First-principles data

Be-alloyed rock-salt MgO containing 8 Be in place of Mg per 16 formula units (most stable configuration found, fully relaxed, P1 symmetry, pseudocubic a ≤ b ≤ c) was studied in DFT (LDA) (remark: not checked against measurements; the rock-salt cell is probably only metastable; the rock-salt cell is far from its ideal form), where its unit-cell edge length a equals 3.888 Å, its length of lattice vector b equals 4.259 Å, its unit-cell dimension c equals 4.306 Å, its volume per formula unit equals 17.81 Å³ and its maximum lattice angle deviation from 90° equals 1.5 °.
The reaction N-H* + Mo(cht)(CO)3 → N-Mo(CO)3(cht·H)* (Mo(cht)(CO)3 = tricarbonyl(cycloheptatriene)molybdenum) on a-Si$_{3}$N$_{4}$ surface bearing 4.3 NH$_{2}$ groups and 4.3 NH groups per nm² (surface cell area 1.16 nm²) was studied in ωB97M-V//r2SCAN+rVV10 (remark: r2SCAN+rVV10 missed its lab check on barriers; a higher saddle may lie on the way; a lower path may exist; its edge-sharing tetrahedra may be unusually reactive; one patch of a glass that a learned potential made; the slab has a lower form), where its surface reaction barrier starting from the adsorbed state equals 1.96 eV and its E$_{TS}$ − E(separated reactants) equals 1.00 eV.
Within RPBE//rev-vdW-DF2, N$_{2}$H$_{4}$(ads) → NH$_{2}$NH(ads) + H(ads) on Ru(0001) at an O precoverage of 11.8 nm⁻² (supercell area of 1.02 nm²) is found to have an activation barrier relative to the adsorbed reactant of 1.59 eV, a reverse activation barrier from the separately adsorbed products of 1.14 eV and a ΔE$_{TS}$ relative to the clean surface (gas-phase reference for both) of 0.86 eV.
A N interstitial in m-HfO$_{2}$ (q = +2, S = 1/2, approximately C1 symmetry) was studied in DD-PBE0 on HSE06 geometries, where its net unpaired spin on all hafnium atoms combined equals 0.01 electrons, its net unpaired spin on all nitrogen atoms combined equals 0.67 electrons and its net unpaired spin on all oxygen atoms combined equals 0.31 electrons.
CH$_{3}$C(CH$_{3}$)NC(CH$_{3}$)N adsorbed on the Al/Ni-terminated NiAl(110) surface was studied in rev-vdW-DF2, where its net QTAIM charge on the adsorbate equals -1.24 e, its adsorption-induced work function shift Δφ for a surface area of 0.94 nm² per adsorbate equals -1.47 eV and its upper end of the adsorbate's harmonic vibrational spectrum equals 3051 cm⁻¹.
The reaction SiH3CH3(g) → SiH2CH3* + H* (dissociative adsorption) at the two atoms of one dimer (bare Si and bare Si) on clean Si(001)-(2×1) with one Ga atom in the nearest equivalent top-layer site not bonded to the reaction site (2.36 nm² supercell) was studied in r2SCAN+rVV10, where its bond distance of the new Si-Si bond in the product state equals 2.34 Å and its H-Si bond length of the newly formed bond in the product equals 1.49 Å.
Within harmonic transition-state theory on r2SCAN+rVV10//rev-vdW-DF2, MoOCl$_{4}$(ads) → MoCl$_{4}$(ads) + O(ads) on Mo(110) at a B precoverage of 23.2 nm⁻² (supercell area of 1.12 nm²) (remark: the same calculation in rev-vdW-DF2 missed its lab check on clean surfaces' barriers; an adsorbed state may be short-lived; an earlier saddle may be higher; may be too fast, as any rise to the separated fragments isn't counted) is found to have a log10 of the forward rate constant in s⁻¹ at 200 °C of 3.0, a log10 of the forward rate constant in s⁻¹ at 300 °C of 4.8 and a log10 of the forward rate constant in s⁻¹ at 400 °C of 6.1.
the gas-phase reaction Mo(acac)3 + H2 → MoH(acac)2 + Hacac (acac: acetylacetonato) was studied in ωB97M(2)//PBE0-D3(BJ) (remark: not checked against measurements; the saddle lies below the separated products; oxidative addition wasn't searched), where its enthalpy of activation, ΔH‡, at T = 298 K for a single step, with separated reactants as the zero of enthalpy equals 143.5 kJ/mol.
Within PBEsol ΔSCF on r2SCAN+rVV10 geometries, an N atom (in CH4Cl2HfN; bonded to H, C and Hf; accepting an H bond from O) of the adsorbed product of the step O-HfCl3* + MeNH2 → O-HfCl2(NHMe)* + HCl (earlier: HfCl4 binds at O-H and loses Cl as HCl) on α-cristobalite SiO$_{2}$(101) slab with single (Q3) silanols at a coverage of 4.9 nm⁻² (surface concentration Γ = 0.61 nm⁻²) (remark: not checked against measurements; the product may have lower forms) is found to have a core-level N 1s binding-energy shift (relative to N bonded to 2 H and C in gaseous MeNH2) of -1.26 eV.
Within rev-vdW-DF2, substitutional Ge at a lattice site 4.0 Å below the ferromagnetic Ni(111) surface (remark: this method missed its lab check on pure metals) is found to have a Ge_Ni defect formation energy (μ_Ge from solid Ge, μ_Ni from ferromagnetic bulk Ni) of -0.84 eV.
A Zn atom (bonded to 4 O; 3.16 Å from the defect) at an O vacancy holding one H (charge -1; as H on metal; the missing O was bonded to 1 In, 1 Ga and 1 Zn; nearest metals In at 1.5 Å, Ga at 1.7 Å, Zn at 1.9 Å, Zn at 3.4 Å and Zn at 3.4 Å) in amorphous InGaZnO4 of low density (5.24 g/cm³) was studied in DFT (r2SCAN) (remark: not checked against measurements; a learned potential made the glass; metals trap two of the electrons, and in HSE06 such forms are almost never as stable as charge +1; without the cell's charged background, about 0.2 eV higher per unit of positive charge; with the core hole its sign may differ), where its ΔE$_{B}$(Zn 1s, initial state) with respect to the pristine-film Zn average equals 0.08 eV and its Zn 1s binding energy shift in the initial-state approximation, relative to the same atom without the defect equals 0.01 eV.
Within B2GP-PLYP-D3(BJ)//ωB97X-D3(BJ), the gas-phase dissociation Hf(OiPr)2 → Hf(OiPr) + OiPr (remark: not checked against measurements) is found to have a bond strength (BDE, 0 K) of 5.40 eV.
A surface Zr atom (bonded to 6 O; 1.4 Å below the adsorbate-free surface's top heavy atom) beside reacted SiMe3Cl (split into C3H9Si (on O) and Cl (on Zr)) on hydroxylated monoclinic ZrO2(-111), with 4.5 bridging OH per nm² (coverage 0.75 per nm²) was studied in PBEsol ΔSCF on r2SCAN+rVV10 geometries (remark: its lab check passed, but had no case like this; other products may be lower; less sure for a transition metal in a compound), where its Zr 3d5/2 relative binding energy (substrate line set to zero) equals 0.33 eV.
An O atom (in C11H21O2; bonded to H and C; donating an H bond to O) of reacted 2,2,6,6-tetramethyl-3,5-heptanedione (enol) (turned into C11H21O2 (with H from the slab, on Si)) on 2×1-reconstructed Si(100) slab with both atoms of every dimer singly H-terminated (surface concentration Γ = 0.42 nm⁻²) was studied in PBEsol ΔSCF on r2SCAN+rVV10 geometries (remark: not checked against measurements; other products may be lower), where its core-level O 1s binding-energy shift (relative to O bonded to H and C in gaseous Hthd) equals -1.10 eV.
the elementary step Mo(CO)4* + * → Mo(CO)3* + CO* on Si-terminated Mo5Si3(110) was studied in optB88-vdW//rev-vdW-DF2 (remark: the same calculation in rev-vdW-DF2 missed its lab check), where its activation barrier relative to the adsorbed reactant equals 0.10 eV.
Within RPBE//rev-vdW-DF2, CHCHCHCHC adsorbed on the Rh (111) facet (remark: the same calculation in rev-vdW-DF2 missed its lab check) is found to have a formation energy relative to CH$_{4}$(g) and H$_{2}$(g) of 6.16 eV.
Within scalar-relativistic r2SCAN, the Hf + Re system (two neutral atoms in free space) (for the lowest-energy unrestricted determinant found) is found to have a N$_{α}$ − N$_{β}$ at R = 1.2 Å of 1, a N$_{α}$ − N$_{β}$ at R = 1.3 Å of 1, a N$_{α}$ − N$_{β}$ at R = 1.4 Å of 1, a N$_{α}$ − N$_{β}$ at R = 1.5 Å of 1, a N$_{α}$ − N$_{β}$ at R = 1.6 Å of 1 and a N$_{α}$ − N$_{β}$ at R = 1.8 Å of 1.
An O atom (bonded to 3 Ga and 1 Zn; 3.84 Å from the defect) at an O vacancy (charge +2; the missing O was bonded to 1 In and 2 Ga; nearest metals Ga at 2.1 Å, Ga at 2.3 Å, Ga at 2.5 Å, In at 2.9 Å and Ga at 2.9 Å) in amorphous multicomponent oxide with In, Ga and Zn cations in a mole ratio of 1:4:1 was studied in HSE06 on r2SCAN geometries (remark: such values missed their lab check; a learned potential made the glass), where its ¹⁷O NMR quadrupolar coupling parameter C_Q equals 3.09 MHz.
the Ru(CO)$_{3}$_ads → Ru(CO)$_{2}$_ads + CO_ads step on the Ru/Si-terminated surface of CsCl-type RuSi(110) was studied in rev-vdW-DF2, where its Ru-C bond length in the transition state (breaking bond) equals 2.52 Å, its ν‡ (magnitude of the imaginary frequency, fixed slab) equals 37 cm⁻¹, its net adsorbate charge at the transition state from Bader analysis equals -0.50 e and its ΔZPE‡ (forward) equals 0.01 eV.
polar orthorhombic (Pca2_1) HfO$_{2}$, Si on 3.12% of cation sites, uncompensated O vacancies on 1.56% of O sites (fully relaxed Hf$_{31}$SiO$_{63}$ supercell, one special quasi-random structure) was studied in hybrid DFT (HSE06) (remark: not checked against measurements), where its Hill-averaged bulk modulus equals 204 GPa and its modulus of rigidity (Hill average) equals 107 GPa.
one excess H2O in molecular or dissociated (2 OH) form in a-InGaZnO (In/Ga/Zn = 5/1/6) was studied in hybrid DFT (HSE06) (remark: a learned potential made the glass; not checked against measurements, and a related check on crystals missed), where its standard deviation over sites beside voids of the energy as two hydroxyls less that as the whole molecule equals 0.38 eV.
Within hybrid DFT (HSE06), interstitial O in a W(001)/orthorhombic Hf$_{0.5}$Zr$_{0.5}$O$_{2}$/W(001) stack (at a depth of 2.9 Å into the electrode from interface 1, 7.5×10¹³ cm⁻²) (remark: one site in one model) is found to have a q$_{B}$(O), the net Bader charge of -1.36 e.
Within rev-vdW-DF2//r2SCAN+rVV10, the reaction HfI4 → HfI3* + I* at a full inhibitor layer of butanal (bound by butanal → C4H7O* + ½ H2; 4.0 per nm²) on clean W(110) surface (surface cell area 1.48 nm²) (remark: not checked against measurements; the inhibitors move aside, over an unknown barrier) is found to have an adsorbed-product state energy with respect to the isolated reactants of 0.49 eV.
gaseous BiI2⁺ (singlet, cation of: bismuth diiodide) was studied in ωB97X-D3(BJ), where its E$_{ZPE}$ equals 0.032 eV.
A substitutional Mo atom in cubic Ir in Fm$\bar{3}$m was studied in optB86b-vdW on r2SCAN geometries (remark: not checked against measurements), where its solution energy of Mo relative to bulk Mo equals -1.28 eV.
Within HSE06 on r2SCAN geometries, an O atom (bonded to 1 Ga and 2 Zn; 2.90 Å from the defect) at an O vacancy (charge +2; the missing O was bonded to 4 Zn; nearest metals Zn at 1.9 Å, Zn at 2.4 Å, Zn at 2.7 Å, Zn at 2.8 Å and Ga at 3.1 Å) in amorphous Ga-Zn mixed oxide with a molar Ga-to-Zn ratio of 1:5 (remark: such values missed their lab check; a learned potential made the glass; includes a lasting rearrangement of the glass) is found to have a ¹⁷O NMR quadrupolar coupling parameter C_Q of 4.77 MHz.
Within r2SCAN+rVV10, a vacuum-separated Hf$_{0.5}$Zr$_{0.5}$O$_{2}$ (111) slab containing 5 cation planes and constructed from the non-centrosymmetric orthorhombic structure (space group Pca2_1) (polarization along the c axis, alternating Hf/Zr layers, per 45 Å² surface cell: 3 adsorbed H$_{2}$O per side, 1 H⁺ moved from the positive to the negative side) (remark: not checked against measurements) is found to have a mean cation q$_{Bader}$ (cation layer 1 from the +P face) of 2.67 e, a mean cation q$_{Bader}$ (cation layer 2 from the +P face) of 2.67 e, a mean cation q$_{Bader}$ (cation layer 3 from the +P face) of 2.67 e, a mean cation q$_{Bader}$ (cation layer 4 from the +P face) of 2.67 e and a mean cation q$_{Bader}$ (cation layer 5 from the +P face) of 2.67 e.
gaseous Ru(allyl)2(CO) (name: bis(allyl)(carbonyl)ruthenium) was studied in PBE0-D3(BJ)//ωB97X-D3(BJ) (remark: not checked against measurements), where its vertical ionization potential equals 7.69 eV, its adiabatic ionization potential equals 6.86 eV, its vertical electron affinity equals 0.39 eV, its EA_adiab equals 0.80 eV and its vertical detachment energy of the anion equals 1.20 eV.
the gas-phase reaction SiH2Cl2 + NH3 → SiHCl2(NH2) + H2 was studied in PBE0-D3(BJ), where its ΔH_298K for the reaction equals -55.1 kJ/mol and its ΔS of reaction at T = 298 K and p = 1 bar equals -15 J/(mol K).
Within r2SCAN+rVV10 on r2SCAN geometries, an extra Al atom in amorphous SiO$_{2}$ with one OH group per six Si (charge q = +3, E$_{F}$ − E$_{VBM}$ = E$_{g}$/2, mean of the per-cell minimum-energy sites) (remark: not checked against measurements; the glass is a bond-switching model; the glass settled further in some cells) is found to have a solution energy referenced to bulk Al of 2.90 eV and an insertion energy relative to an isolated Al atom of -0.84 eV.
a single silicon adatom on the silicon/zirconium-terminated (211) face of CuAl$_{2}$-structured Zr$_{2}$Si (unreconstructed, termination with the lowest surface energy) was studied in DFT-PBEsol (remark: not checked against measurements; this ideal face wouldn't be stable in equilibrium), where its effective energy of formation at 300 °C with respect to the bulk stoichiometric crystal equals 0.12 eV.
Si substituting for Al at the Σ5 (310)[001] symmetric tilt grain boundary in L1_2-Al$_{3}$Sc (1 solute atom per 1.06 nm²) was studied in RPBE (remark: not checked against measurements), where its Δ(2γ_int) per solute atom in the Rice-Wang model, solute in the as-cleaved position (negative = embrittling) equals -0.23 eV.